Simulation summary

bare Mo(110), surface Mo atom (bonded to 10 Mo, and to N of the adsorbate; 0.1 Å above the adsorbate-free surface's top heavy atom) beside intact adsorbed NMe3, coverage 0.89 per nm² by PBEsol ΔSCF on r2SCAN+rVV10 geometries (remark: its lab check passed, but had no case like this) → molybdenum 3d5/2 electron binding energy below the Fermi level after calibration against a single experimental peak 227.81 eV, ΔBE(Mo 3d5/2) vs. the substrate peak -0.09 eV